First-principles data

Calculations on Cl on O's site next to Mg on Zr's site in monoclinic ZrO2 (P21/c) (charge +3, at a 3-fold site of O, C1 symmetry) with HSE06 at r2SCAN's lattice yield an average distance between the defect Cl atom and 2 neighboring O atoms of 1.595 Å.